[PET-OMAD-S (machine-learned potential)] BeCd2S2Se [I-4m2]: formation energy = -0.67 eV per atom
[rSCAN] ordered Mg0.25Cd0.5Hg0.25S [Pm] (remark: doubtful: it includes the strain energy of another functional's geometry): formation energy = -0.86 eV per atom
[revTPSS] ScZrRuCu [F-43m]: formation energy = -0.37 eV per atom
[DFT (r2SCAN)] ordered Cd0.6Zn0.4Se0.4S0.4Te0.2 [Imm2]: formation energy = -0.76 eV per atom
[DFT-PBEsol] BaSrCaRuO6 [I-4]: formation energy = -2.27 eV per atom
[DFT-PBEsol] CaYSe2 [P4/mmm]: formation energy = -1.94 eV per atom
[DFT (LDA)] LaYLuF3Br6 [Cm] (remark: doubtful: it includes the strain energy of another functional's geometry): formation energy = -2.87 eV per atom
[DFT (LDA)] ordered HgSe0.8Te0.2 [R3m]: formation energy = -0.18 eV per atom
[PET-MAD-S 1.6 (machine-learned potential)] ScV2N [Cmmm]: formation energy = -0.84 eV per atom
[PET-OMat-S (machine-learned potential)] Ta10CoIr [C2/m]: formation energy = -0.14 eV per atom
[r2SCAN+D3(BJ)] CdAgPO4 [I-4]: formation energy = -1.68 eV per atom
[DFT (r2SCAN)] CaAlGaSe4 [Ama2]: formation energy = -1.28 eV per atom
[hybrid DFT (HSE06)] GaAlNP [P3m1]: formation energy = -0.46 eV per atom
[DFT (LDA)] TiCoCuAl [Pmmm] (remark: doubtful: it includes the strain energy of another functional's geometry): formation energy = -0.38 eV per atom
[DFT (r2SCAN)] Mg6In2N [Fm-3m]: formation energy = -0.30 eV per atom
[BLYP] Ca10CuAg [I4/mmm] (remark: doubtful: it includes the strain energy of another functional's geometry): formation energy = -0.12 eV per atom
[DFT (r2SCAN)] ordered Mg0.375Zn0.625S0.625Se0.375 [P3m1]: formation energy = -1.18 eV per atom
[r2SCAN+SOC] TiPtAu [P4/nmm]: formation energy = -0.79 eV per atom
[MACE-MPA-0 (machine-learned potential)] Ti2TaSn [Fm-3m]: formation energy = -0.21 eV per atom
[DFT (r2SCAN)] Ta3Ir [Pm-3n]: formation energy = -0.54 eV per atom
[PET-OMat-S+D3(BJ) (machine-learned potential)] Rb2SeCl4Br2 [I4/mmm]: formation energy = -1.38 eV per atom
[hybrid DFT (HSE06)] In2Ga2TiN5 [R3m] (remark: doubtful: it includes the strain energy of another functional's geometry): formation energy = -0.36 eV per atom
[DFT-PBEsol] Au3BiSe4 [I-42m]: formation energy = 0.05 eV per atom
[hybrid DFT (HSE06)] Nb3Rh [Fm-3m]: formation energy = -0.29 eV per atom
[DFT (r2SCAN)] Mg2LaTaO6 [R-3]: formation energy = -3.14 eV per atom
[PET-OMAD-S (machine-learned potential)] AgPd2Pt5 [Amm2]: formation energy = 0.03 eV per atom
[DFT (r2SCAN)] MoAl3 [P63/mmc]: formation energy = -0.17 eV per atom
[PET-OMAD-S (machine-learned potential)] NbW7 [P4/mmm]: formation energy = -0.02 eV per atom
[SevenNet-l3i5 (machine-learned potential)] Pb3S2Se [P4/mmm]: formation energy = -0.54 eV per atom
[MACE-MPA-0 (machine-learned potential)] Ta4Cr [R-3m]: formation energy = 0.05 eV per atom
[DFT (r2SCAN)] Sc2InAlC [P4/mmm]: formation energy = -0.62 eV per atom
[DFT (r2SCAN)] TaW2N3 [R32]: formation energy = -0.56 eV per atom